Calculated properties

According to DFT (r2SCAN), NiPSe3 (C2/m) (remark: not the ground state) has a largest spin moment on one atom of 1.363 μB.